Simulation summary

## fluorinated monoclinic HfO2(-111), with 18.3 F per nm², surface Hf atom (bonded to 3 O and 3 F, and to N of the adsorbate; 2.2 Å below the adsorbate-free surface's top heavy atom) beside intact adsorbed aniline, coverage 0.76 per nm²
r2SCAN+rVV10 results
remark: the surface is metastable, as it has a lower form; a bond of the surface opens
shortest Hf–O bond: 1.96 Å
distance from Hf to its farthest bonded O neighbor: 2.13 Å
shortest Hf–F bond: 2.04 Å
distance from Hf to its farthest bonded F neighbor: 2.21 Å
d(Hf–N_ads): 2.36 Å